Computed values

formula & system & functional & remark & C_Q(¹⁷O) [MHz] & quadrupole asymmetry parameter η \\
\hline
amorphous InGaZnO4 of low density (5.24 g/cm³) & O atom (bonded to 1 In and 3 Zn; 3.60 Å from the defect) at an O vacancy (charge +2; the missing O was bonded to 2 In and 2 Zn; nearest metals Zn at 2.3 Å, Zn at 3.1 Å, In at 3.1 Å and In at 3.2 Å) & r²SCAN & such values missed their lab check; a learned potential made the glass & -4.67 & 0.69 \\